## CsKAuP (P2_1/m), under 2 GPa pressure
r²SCAN results
a-axis lattice constant: 6.110 Å
unit cell dimension b: 6.141 Å
lattice parameter c: 6.590 Å
crystal density: 5.648 g cm⁻³
mean nearest-neighbor separation: 2.896 Å
shortest bond length from Au to its first coordination sphere: 2.398 Å